DFT results

| Compound | Symmetry | Method | Result |
|---|---|---|---|
| HgMnV$_{2}$O$_{6}$ | I4/mmm | r2SCAN+U | formation energy from the elements -2.01 eV atom⁻¹ |
| OsSi$_{4}$As$_{4}$ | P1 | HSE06 | calculated E$_{g}$ (direct) 2.29 eV |